adsorbate-free W(110), reaction Co(C5H5)(CO)* → Co(C5H5)* + CO* (further dissociation; following CoCp(CO)2 → Co(C5H5)(CO)* + CO*; the grafted Co is bonded to four W of the surface), cell cross-section 1.13 nm² parallel to the surface / RPBE//r²SCAN+rVV10 (remark: not checked against measurements) / energy barrier of the reverse step 0.00 eV
amorphous Ga-Zn oxide (Ga:Zn = 1:2), Zn atom (bonded to 4 O at 1.95 to 2.18 Å), defect-free, quenched sample 4 / r2SCAN (remark: such values missed their lab check; a learned potential made the glass) / C_Q (e²qQ/h) of ⁶⁷Zn 19.8 MHz / quadrupole asymmetry parameter η 0.81
the reaction Mo(N(CH3)2)4* → Mo(CH3NCH2)(N(CH3)2)3* + H* on Si-terminated tetragonal MoSi2(112) precovered with 4.8 I per nm², 1.65 nm² cell / harmonic transition-state theory on optB88-vdW//rev-vdW-DF2 (remark: the same calculation in rev-vdW-DF2 missed its lab check on clean surfaces' barriers; the layer rearranges into a higher form than its reference, and a lower one may exist; any barrier to entering the layer is left out; may be too fast, as any rise to the separated fragments isn't counted) / log₁₀ of the reaction probability per gas-surface collision at 300 °C, without blocking by the layer -0.9
4H-SiC, Al atom occupying a C lattice site (Al_C), cubic-like C lattice site (k), N↑ − N↓ = 1 at charge +2 and 2 at charge +1 (moments in μB), local-minimum but not lowest-energy structure at charge +1 / HSE06 (remark: the same atoms are lower as another defect; the spin is unsure; a lower electronic state was found; such values missed their lab check) / spectral width of the emission at T = 0 K (e⁻ capture, initial q = +2) 0.35 eV
(01-12) GaF3 with one additional GaF3 unit, ligand transfer F* + SiCl2(CH3)2 → Cl* + SiFCl(CH3)2, which hands Cl to the added Ga atom (originally bonded to 6 F), simulation cell with a 2.01 nm² cross-section parallel to the surface / rev-vdW-DF2//r²SCAN+rVV10 (remark: r2SCAN+rVV10 missed its lab check on barriers; a bond has opened before the start, over an unknown barrier; a higher saddle may lie on the way; a more strongly bound state lies off this path; includes a rearrangement after desorption; the barrier may be largely the molecule's release from another site) / overall barrier including desorption (largest rise from any state to a later one) 1.12 eV
Al3Ni2 (space group P-3m1), vacancy-mediated migration of Rh, substituting for Ni, as a complex with a vacant Ni site / RPBE on r²SCAN geometries (remark: not checked against measurements) / solute–vacancy binding energy (positive = attractive) 0.04 eV
gas-phase dissociative ionization e⁻ + ScH(NMe2)2 → Sc(NMe2)2⁺ + H + 2 e⁻ / B2GP-PLYP-D3(BJ)//ωB97X-D3(BJ) (remark: not checked against measurements) / thermochemical threshold Eth(0 K) 8.43 eV
β-Ga2O3, S–Fe complex (S_O–Fe_Ga), charge 0, spin 5/2, on the O site with 3 Ga at a mean 1.91 Å and the Ga site with 6 O at a mean 2.00 Å, about C1 symmetry, nucleus: O with 2 Ga at 1.83 to 1.93 Å and 1 Fe at 1.97 Å, 1.97 Å from the atom with the most spin / HSE06 / smallest-magnitude principal value of the ¹⁷O hyperfine tensor -11.0 MHz / oxygen-17 hyperfine interaction tensor eigenvalue with the middle absolute value -13.6 MHz / principal component of A(¹⁷O) with the largest absolute value -20.5 MHz / A_iso^core(¹⁷O) 3.54 MHz
gaseous GeF(NH2)2, name: diamidofluorogermanium / G0W0@ωB97X-D3(BJ)//ωB97X-D3(BJ) (remark: not checked against measurements) / negative of the energy of occupied level 7 relative to vacuum, counted from the highest, degenerate levels grouped 14.5 eV / negative of the energy of occupied level 8 relative to vacuum, counted from the highest, degenerate levels grouped 14.7 eV / negative of the energy of occupied level 9 relative to vacuum, counted from the highest, degenerate levels grouped 14.8 eV / negative of the energy of occupied level 10 relative to vacuum, counted from the highest, degenerate levels grouped 15.1 eV / negative of the energy of occupied level 11 relative to vacuum, counted from the highest, degenerate levels grouped 16.9 eV / negative of the energy of occupied level 12 relative to vacuum, counted from the highest, degenerate levels grouped 17.2 eV
amorphous ternary oxide containing indium and zinc in a mole ratio of 1 to 3, O atom (bonded to 4 Zn; 2.99 Å from the defect) at an O vacancy (charge +2; the missing O was bonded to 1 In and 4 Zn; nearest metals Zn at 2.0 Å, Zn at 2.1 Å, Zn at 2.3 Å, In at 2.4 Å and Zn at 3.0 Å) / r2SCAN (remark: such values missed their lab check; a learned potential made the glass; includes a lasting rearrangement of the glass; the sign means little, as η is near 1) / ¹⁷O QCC (C_Q) -2.47 MHz / quadrupole asymmetry parameter η 0.96
reaction SiH3CH3* → CH3* + SiH3* on Si-terminated TaSi2(10-12) precovered with 7.9 CH3 per nm², 1.53 nm² of surface per periodic cell / r²SCAN+rVV10//rev-vdW-DF2 (remark: not checked against measurements; the surface itself rearranges; the layer rearranges into a lower form than its reference; an adsorbed state may be short-lived; the layer rearranges into a higher form than its reference, and a lower one may exist; the layer has a lower arrangement that the search missed) / reaction energy with each species adsorbed separately 0.20 eV
α-quartz SiO2(0001) with 9.7 geminal silanols per nm², then OH replaced by Cl at 0.7 per nm², recoil ejection of SiCl(OH) from the surface, 21.83 eV of recoil energy imparted along the outward normal to the entire SiCl(OH) moiety, attached via 2 Si–O bonds with its Si lying 1.60 Å beneath the topmost atom, 1.44 nm² simulation cell, 0 K, single run / r²SCAN molecular dynamics / SiO(OH) desorption angle, measured from the normal as it comes clear 29 deg / surface-parallel component of the SiO(OH) translational energy at escape 0.08 eV / kinetic energy of SiO(OH) in its center-of-mass frame as it clears the surface 0.65 eV / kinetic energy of the substrate when the SiO(OH) group clears the surface 4.54 eV / maximum slab-atom displacement d_max as the SiO(OH) clears the surface 2.00 Å
monoclinic HfO2 (space group P2_1/c), vacancy–S complex (V_Hf–S_O), charge -1, spin 1/2, on the O site with 3 Hf at a mean 2.08 Å, about C1 symmetry, nucleus: Hf with 7 O at 1.98 to 2.24 Å, 3.82 Å from the atom with the most spin / HSE06 (remark: this charge is never the stable one; the isotropic part lacks core polarization) / Hf-177 isotropic HFCC -1.93 MHz / dipolar ¹⁷⁷Hf hyperfine coupling constant T (A∥ = a_iso + 2T) 0.77 MHz
conversion of surface-bound CH3CH2I to surface-bound CH2CH2I and one H adatom on Ir(111) with acac preadsorbed at an areal density of 3.1 nm⁻², 1.61 nm² cell, acac: acetylacetonate / RPBE//rev-vdW-DF2 (remark: the layer has a lower arrangement that the search missed; the barrier may be too high, as the path starts above the reactants' lowest state; the layer rearranges into a higher form than its reference, and a lower one may exist; the search may have missed a lower arrangement of the layer) / apparent activation energy relative to the gas-phase reactant 2.55 eV
the second transition state in the aqueous cleavage of the Si-Si bond of SiH2(NH2)-SiH3 (a cluster model of silicon-rich nitride) by HF, 3 further explicit waters, etchant at 1 mol/L, associative path; at this point: Si-O forms / B3LYP-D4/C-PCM (remark: a structure keeps a stray imaginary mode) / d(Si–Si) for the bond to the leaving group 2.396 Å / magnitude of the imaginary vibrational frequency 36 cm^-1 / bond-forming Si–O distance 2.654 Å / ∠(forming bond, bond to LG) 88 deg
As dangling bond (backed by one As, one Ga and one In) with added SH near the interface of Al2O3 on As-terminated In0.5Ga0.5As(001), top interface Al2O3/In0.5Ga0.5As(001) with As termination, no. 1, 0.9 Å on the In0.5Ga0.5As side / HSE06 (remark: one site in one model; the site was built around H, so may be tight; a lower structure may be missing; the passivant also bonds to other atoms; not checked against measurements) / passivation reaction energy (negative if exothermic) exchanging atoms with orthorhombic S8 and H2 molecules (Fermi level at mid-gap of In0.5Ga0.5As) -0.69 eV / defect passivation reaction energy from H2S evolving 1/2 H2, exothermic negative, EF at midgap of In0.5Ga0.5As -0.26 eV